Task: estimate the a collision-limit estimate on r2SCAN-D4//PBE0-D3(BJ) result for the gas-phase reaction InMe2(dmp) → InMe2 + dmp (dmp: 3-dimethylaminopropyl) (remark: not checked against measurements).
Answer: upper limit of log10 k∞ (k∞ in s⁻¹) at 200 °C -10.6, upper limit of log10 k∞ (k∞ in s⁻¹) at 300 °C -5.1 and upper limit of log10 k∞ (k∞ in s⁻¹) at 400 °C -1.2

Task: estimate the a collision-limit estimate on r2SCAN-D4//PBE0-D3(BJ) result for the gas-phase reaction NiMe2(cod) → NiMe2 + cod (cod: 1,5-cyclooctadiene) (remark: not checked against measurements; a ground state's spin is unsure).
Answer: upper limit of log10 k∞ (k∞ in s⁻¹) at 200 °C -2.1, upper limit of log10 k∞ (k∞ in s⁻¹) at 300 °C 1.8 and upper limit of log10 k∞ (k∞ in s⁻¹) at 400 °C 4.6

Q: What does a collision-limit estimate on ωB97M(2)//PBE0-D3(BJ) give for the gas-phase reaction SiMe2Cl2 → SiMe2Cl + Cl (remark: not checked against measurements)?
A: The upper limit of log10 k∞ (k∞ in s⁻¹) at 200 °C is -35.9, the upper limit of log10 k∞ (k∞ in s⁻¹) at 300 °C is -26.6 and the upper limit of log10 k∞ (k∞ in s⁻¹) at 400 °C is -20.1.

Q: What does a collision-limit estimate on CCSD(T)//PBE0-D3(BJ) give for the gas-phase reaction WF5(OiPr) → WF5 + OiPr (remark: not checked against measurements)?
A: The upper limit of log10 k∞ (k∞ in s⁻¹) at 200 °C is -24.6, the upper limit of log10 k∞ (k∞ in s⁻¹) at 300 °C is -16.8 and the upper limit of log10 k∞ (k∞ in s⁻¹) at 400 °C is -11.3.